substitutional P on an In site near the Al2O3/InP(001) interface with In-terminated InP, 0.9 Å from interface 1 toward the InP bulk, top cation-terminated (001) InP/Al2O3 boundary, bonds to 2 O + 2 P by r²SCAN (remark: one site in one model; includes a wider rearrangement of the stack; the same calculation in HSE06 missed its lab check) => transition level above valence band of InP (+2/0) 0.83 eV